First-principles data

- AlN(10-10) with F on all top-layer Al sites and H on all top-layer N sites, one atom per site, recoil ejection of F from the surface, 0.93 nm² slab at 0 K, outermost F with 1 bond to substrate Al, launched at 7.99 eV along the outward normal, single run: r2SCAN molecular dynamics local magnetic moment in the atomic spheres of the F at 6.2 fs 0.00 μB, local magnetic moment in the atomic spheres of the F at 13.44 fs 0.00 μB, local magnetic moment in the atomic spheres of the F at 20.64 fs 0.00 μB, local magnetic moment in the atomic spheres of the F at 31.14 fs 0.36 μB, local magnetic moment in the atomic spheres of the F at 44.64 fs 0.52 μB, local magnetic moment in the atomic spheres of the F at 59.64 fs 0.57 μB
- Cl/Si(111) (initially one Cl atop each surface Si) with 0.9 × 10¹⁴ cm⁻² of the Cl replaced by F, recoil ejection of F from the surface, F coordinated to 1 Si of the surface and sitting 0.46 Å below the top atom, one run after a 6.7 eV kick straight out along the normal, lateral cell area 1.15 nm², 0 K: r2SCAN molecular dynamics local magnetic moment in the atomic spheres of the F at 6.87 fs 0.00 μB, local magnetic moment in the atomic spheres of the F at 15.3 fs 0.00 μB, local magnetic moment in the atomic spheres of the F at 24.22 fs 0.00 μB, local magnetic moment in the atomic spheres of the F at 37.98 fs 0.48 μB, local magnetic moment in the atomic spheres of the F at 55.1 fs 0.53 μB, local magnetic moment in the atomic spheres of the F at 71.22 fs 0.56 μB